Calculated properties

trigonal Ca1 Rh2 S6 [#162] / GGA-PBEsol / lowest optical-branch frequency at the BZ center (negative for an imaginary mode): -104.5 cm⁻¹
tetragonal C2 Os1 U2 [#139], under biaxial strain of +2.4% in the (001) plane / PET-OMat-S (machine-learned potential) / lowest optical-branch frequency at the BZ center (negative for an imaginary mode): 94.39 cm⁻¹
CrRu6Sn [P4/mmm] / PET-OMat-S (machine-learned potential) / lowest optical-branch frequency at the BZ center (negative for an imaginary mode): 69.22 cm⁻¹
trigonal As2 Cs1 K1 Zn2 [#164] / PET-OMat-S (machine-learned potential) / lowest optical-branch frequency at the BZ center (negative for an imaginary mode): 41.45 cm⁻¹
tetragonal ordered Cu3Sn0.5Ge0.5 [#123] / PET-OMat-S (machine-learned potential) / lowest optical-branch frequency at the BZ center (negative for an imaginary mode): 80.22 cm⁻¹
Ti3Co2NiSi3 [Amm2] / MACE-MPA-0 (machine-learned potential) / lowest optical-branch frequency at the BZ center (negative for an imaginary mode): 117.9 cm⁻¹
MnFe3Ni8 [Fmmm] / r²SCAN / lowest optical-branch frequency at the BZ center (negative for an imaginary mode): 105.6 cm⁻¹
AuInO2 [R-3m] / MACE-MPA-0 (machine-learned potential) / lowest optical-branch frequency at the BZ center (negative for an imaginary mode): 84.86 cm⁻¹
trigonal Al3 As1 N2 P2 [#156] / PET-OMat-S (machine-learned potential) / lowest optical-branch frequency at the BZ center (negative for an imaginary mode): 42.33 cm⁻¹
monoclinic C6H4BClF3AsO2 [#15] / rVV10 / lowest optical-branch frequency at the BZ center (negative for an imaginary mode): 15.98 cm⁻¹
hexagonal B2 Ir3 U1 [#191], +1% uniaxial strain parallel to [0001] / r²SCAN (remark: doubtful) / lowest optical-branch frequency at the BZ center (negative for an imaginary mode): 61.36 cm⁻¹
hexagonal Ag1 C1 N1 [#183] / rev-vdW-DF2 / lowest optical-branch frequency at the BZ center (negative for an imaginary mode): 161.0 cm⁻¹ / threshold energy for strong absorption (10 per micrometer): 2.544 eV / optical reflectance for 589 nm light: 18.09 % / real part of the complex refractive index at 589 nm: 2.480 / imaginary refractive index (589 nm): 0.001 / real part of the complex refractive index at 193 nm: 2.006 [measured: Ag1 C1 N1 (R3m): refractive index 1.685 (at 589 nm, least principal value)]
Mn15Co [Cmmm] / SevenNet-0 (machine-learned potential) (remark: doubtful) / lowest optical-branch frequency at the BZ center (negative for an imaginary mode): 36.42 cm⁻¹
AlGaS2Se [Cmc21] / MACE-MPA-0+D3(BJ) (machine-learned potential) / lowest optical-branch frequency at the BZ center (negative for an imaginary mode): 52.73 cm⁻¹
tetragonal Pt4 Sc1 Sr3 [#123] / SevenNet-0 (machine-learned potential) / lowest optical-branch frequency at the BZ center (negative for an imaginary mode): 26.74 cm⁻¹
PbFI, sheet / HSE / lowest optical-branch frequency at the BZ center (negative for an imaginary mode): 31.27 cm⁻¹